DFT results

Ta6AgAu (space group P4/mmm), 1 + 1 superlattice by r²SCAN → density 16.18 g/cm³, mean distance to the nearest neighbour 2.834 Å, lattice constant a 3.365 Å, lattice constant c 12.60 Å, mean distance from Au to its 14 nearest neighbours 3.058 Å, mean distance from Ag to its 14 nearest neighbours 3.070 Å
Ta6FeRu (space group Amm2), 1:1 superlattice by WC → density of states within about 0.4 eV of the Fermi level 0.714 states/eV per atom